First-principles data

amorphous InGaZnO$_{4}$, O atom (neighbours Ga at 1.84 Å (which has 3 O), Zn at 1.95 Å (4 O), Zn at 2.09 Å (4 O), In at 2.56 Å (6 O); 3.19 Å from the defect) at an O vacancy (charge +1; the missing O was bonded to 1 Ga and 2 Zn; nearest metals Ga at 1.7 Å, Zn at 2.1 Å, Zn at 2.4 Å, Ga at 3.2 Å and Ga at 3.4 Å) by LAK on r2SCAN geometries (remark: a learned potential made the glass; it may ionize in a larger cell; this form is never the stable one in HSE06) => net s spin on the atom (in its PAW sphere) 0.006 electrons, net p spin on the atom (in its PAW sphere) 0.058 electrons